First-principles data

Within r²SCAN, single-layer α-In2Se3-structured AlInSe3 with atomic planes Se/Al/Se/In/Se from the bottom up (the polar form is the one with its fourfold metal below, in a form with sixfold metals and the middle anion off-centre, on its own relaxed lattice) (remark: not checked against measurements) is found to have an energy relative to the polar phase of 178.52 meV per 5-atom cell.
1L Al2SSe2 (α-In2Se3 prototype, bottom→top S-Al-Se-Al-Se) (the polar form is the one with its fourfold metal below, in a form with the polarity reversed, on its own relaxed lattice) was studied in r²SCAN+rVV10 (remark: not checked against measurements), where its energy relative to the polar phase equals 56.82 meV per 5-atom cell.
Within GGA-PBEsol, monolayer Ga2S3 in the α-In2Se3 structure (at +4% biaxial strain, in a form with both metals fourfold, on the polar form's lattice) (remark: not checked against measurements) is found to have an energy relative to the polar phase of 61.66 meV per 5-atom cell.
Within DFT-LDA, an α-In2Se3-type monolayer of AlGaTe3 (Te-Al-Te-Ga-Te from the bottom) (the polar form is the one with its fourfold metal below, in a form with sixfold metals and the middle anion off-centre, on the polar form's lattice) (remark: not checked against measurements; rough, as the gap is nearly or fully closed; the gap closes away from the polar form, so it's sensitive to the k-mesh; the polar form is unstable) is found to have an energy relative to the polar phase of -117.82 meV per 5-atom cell.